Simulation summary

[PBEsol] K2ZnGeCl6 (R3), +1.5% biaxial strain in the (10-10) plane (remark: without LO-TO splitting): highest zone-center phonon frequency = 346 cm⁻¹
[r²SCAN] brownmillerite Sr2In2O5 (Ima2), +2.4% biaxial strain in the (100) plane: static dielectric constant = 14
[PBEsol+DMFT] VRuIrPt (Pmmm), on the lattice of VFeIrPt: calculated band gap = 0.0 eV
[HSE06] BaLa2Cu (P4mm): elastic Debye temperature = 145.8 K